Simulation summary

At the r²SCAN+rVV10 level, the etch step HBr(g) → Br (held as an anion, near the surface but with no covalent bond to it) + H (on 1 O) (HBr splitting its H-Br bond, starting over Ta and O) on amorphous Ta2O5 with a surface OH density of 4.7 nm⁻² (simulation box with 1.27 nm² in-plane area) (remark: one patch of a glass that a learned potential made; the surface is metastable, as it has a lower form; charges from the smooth valence density) shows a total Bader charge of the atoms that came from the gas (with the products adsorbed) of -0.06 e.
At the r²SCAN+rVV10 level, the etch step CF3I(g) → CF3 (on 2 Mg and 1 O) + I (on 2 Mg), with the surface's Mg-O parted (CF3I breaking its C-I bond) on bare (100)-oriented MgO substrate (simulation box with 1.41 nm² in-plane area) (remark: charges from the smooth valence density) shows a total Bader charge of the atoms that came from the gas (at the transition state) of -0.45 e and a total Bader charge of the atoms that came from the gas (with the products adsorbed) of -0.37 e.